DFT results

With r²SCAN with semicore states, we obtain for an O atom (bonded to 1 In, 1 Ga and 1 Zn at 1.81 to 2.14 Å) in underdense amorphous InGaZnO$_4$ of density 4.75 g/cm³ (pristine structure from quench run 4) (remark: such values missed their lab check; a learned potential made the glass) a ¹⁷O C_Q of 5.50 MHz.